Calculations on a dangling bond on a Si atom back-bonded to two Si atoms and one O atom near the HfO2/SiO2/Si(001) interface (model 2) (0.5 Å into the Si from interface 4, the lower (001) face of Si against SiO2, total charge 0, reaction: Si-H → H in one of that atom's back bonds) with hybrid DFT (HSE06) (remark: one path at one site in one model; this method missed its lab check) yield a forward activation energy of 2.04 eV, an ETS − EFS of 0.11 eV and a reaction energy, ΔE of 1.93 eV.

Calculations on a germanium dangling bond with two Si back-bonds and one Ge back-bond near the SiO2/Si0.75Ge0.25(001) interface, Si0.75Ge0.25 relaxed (1.4 Å into the Si0.75Ge0.25 from interface 1, total charge +1, reaction: Ge-H + H on an anion → bare Ge + H2) with DFT (r2SCAN) (remark: one path at one site in one model; the reactants have a lower arrangement; the same calculation in HSE06 missed its lab check) yield a forward activation energy of 0.05 eV and a reaction energy, ΔE of -0.28 eV.